First-principles data

* MgCl$_2$(10$\bar{1}$4), reaction Mg(PF3)* + 2 Cl* → Mg vacancy + MgCl2(PF3)(g) at a top Mg atom (originally bonded to 5 Cl), 1.56 nm² supercell: ωB97M-V//r2SCAN+rVV10 (remark: not checked against measurements) E$_{des}$(etch product) 3.52 eV
* CoF$_2$(110), reaction Co(CH3)* + F* → Co vacancy + CoF(CH3)(g) at a top Co atom (originally bonded to 5 F), 1.25 nm² supercell: RPBE//r2SCAN+rVV10 (remark: not checked against measurements; its electronic state is in doubt) E$_{des}$(etch product) 1.22 eV
* fluorinated bixbyite Y2O3(111), with 3.1 F per nm², reaction Y(HCOO)3* → Y vacancy + Y(HCOO)3(g) at a top Y atom (originally bonded to 3 O and 3 F), 1.94 nm² cell: RPBE//r2SCAN+rVV10 (remark: not checked against measurements; a state may be metastable) E$_{des}$(etch product) 4.34 eV
* 5-fold site of α-AlF$_3$(01$\bar{1}$2), reaction Al(SCH3)3* → Al vacancy + Al(SCH3)3(g) at a top Al atom (originally bonded to 5 F), 1.92 nm² supercell: rev-vdW-DF2//r2SCAN+rVV10 (remark: not checked against measurements; a state may be metastable) E$_{des}$(etch product) 3.32 eV
* LaCl3(10-10), reaction LaBr2* + Cl* → La vacancy + LaClBr2(g) at a top La atom (originally bonded to 8 Cl), 1.96 nm² cell: rev-vdW-DF2//r2SCAN+rVV10 (remark: not checked against measurements) E$_{des}$(etch product) 4.56 eV
* bare NiO(100), reaction NiCl2(PMe3)* + 2 H* (on O) → Ni vacancy holding 2 H + NiCl2(PMe3)(g) at a top Ni atom (originally bonded to 5 O), 1.38 nm² cell: rev-vdW-DF2//r2SCAN+rVV10 (remark: not checked against measurements; a structure isn't fully relaxed; another spin state is close in energy) E$_{des}$(etch product) 2.21 eV
* CuCl$_2$(001), reaction Cu(dmae)* + Cl* → Cu vacancy + CuCl(dmae)(g) (dmae = 2-dimethylaminoethoxide) at a top Cu atom (originally bonded to 4 Cl), 1.67 nm² supercell: rev-vdW-DF2//r2SCAN+rVV10 (remark: not checked against measurements; a lower magnetic state may exist; its electronic state is in doubt) E$_{des}$(etch product) 2.55 eV
* fluorinated monoclinic ZrO$_2$($\bar{1}$11) surface at a F coverage of 18.0 nm⁻², reaction Zr(NH2)2* + 2 F* → Zr vacancy + ZrF2(NH2)2(g) at a top Zr atom (originally bonded to 6 F; already out on the surface, 6.4 Å from its lattice site), rebuilt surface structure, A$_{cell}$ = 1.33 nm²: HSE06-D3(BJ)//r2SCAN+rVV10 (remark: not checked against measurements; a state may be metastable; includes a rearrangement of the surface; the surface has many rebuilt forms, and lower ones may exist; the surface is metastable, as it has a lower form) E$_{des}$(etch product) 3.16 eV